DFT results

Task: estimate the r²SCAN result for YRhPtSi2 [I-4m2].
Answer: average QTAIM charge of Y 1.76 e, average QTAIM charge of Rh -0.85 e, average QTAIM charge of Pt -1.49 e and average QTAIM charge of Si 0.29 e

Task: estimate the r²SCAN+rVV10 result for Li3Pa3Se8 [#166].
Answer: average QTAIM charge of Li 0.90 e, average QTAIM charge of Pa 2.15 e and average QTAIM charge of Se -1.14 e